{"compound": "O vacancy with added H near the interface of orthorhombic Hf0.5Zr0.5O2(100) on amorphous SiO2", "system": "0.3 Å into the orthorhombic Hf0.5Zr0.5O2 from interface 1", "method": "HSE06", "remark": "one site in one model; shallow levels aren't counted; the passivant doesn't stay bonded at the defect; includes a wider rearrangement of the stack; its depth differs with its charge", "lowest-formation-energy charge state at the VBM of orthorhombic Hf0.5Zr0.5O2 [e]": 3, "favored charge state at E_F = E_C of orthorhombic Hf0.5Zr0.5O2 [e]": -1}